Calculated properties

We ran DFT-PBEsol on SrCa5HfO8 in Immm and found that its static relative permittivity is 14.2. When Na3LiH4Se4 in No. 3 is calculated with DFT-r2SCAN, the static relative permittivity is 5.0. When ZnTa2O6 in P42/mnm is calculated with r2SCAN+D3(BJ)-ATM, the static relative permittivity is 38.2. In experiments on ZnTa2O6 (Pbcn), the static permittivity is 37.6 (ceramic, microwave frequency). We ran DFT-PBEsol on Hf3TiNi4Si4 in No. 215 (remark: doubtful) and found that its static relative permittivity is 25.5.